First-principles data

According to r2SCAN+D3(BJ)-ATM, Nb substituting for Zr in Sc3ZrSn2 (P-4m2) (1 in 4) has a mean density of states in a window of roughly ±0.4 eV centred on EF of 0.713 states/eV per atom.
According to DFT (LDA), a neutral Ge-on-Se antisite (site 3 of 5) in SnGe5SSe5 (Pm) (24-atom cell) has a theoretical E_LUMO − E_HOMO of 0.000 eV.